r2SCAN+rVV10 on r2SCAN geometries run on HF-dosed clean amorphous HfO2, 2.5 HF/nm², recoil ejection of OH from the surface, T = 0 K, supercell area 1.19 nm², outward normal recoil of the whole OH species, with its O atom 1.76 Å deeper than the topmost atom and 3 O–Hf bonds to the surface (remark: not checked against measurements; a learned potential made the glass) finished: ΔE for removal of neutral OH to infinity (all atoms frozen) = 6.44 eV